Calculated properties

Compound & Case & Method & Remark & Log10 of the uptake rate on Ru(0001) over that on HfO2 (150 °C) & Log10 of the uptake rate on Ru(0001) over that on HfO2 (250 °C) & Log10 of the uptake rate on Ru(0001) over that on HfO2 (350 °C) \\
\hline
clean Ru(0001) surface versus an a-HfO$_{2}$ surface with 6.7 OH groups per nm² & initial uptake of (cyclopentadienyl)tris(dimethylamido)hafnium after the inhibitor benzaldehyde (100 Pa; a full layer wherever it stays), under 10 Pa of precursor & transition-state theory on r2SCAN+rVV10 (no better than guessing on published processes) & this method missed its lab check on sticking probabilities; first steps on ideal surfaces, not a film's selectivity; one patch of a glass that a learned potential made; this approach missed its lab check on selectivity; uptake on Ru(0001) may be too high & -12.8 & -12.5 & -12.2 \\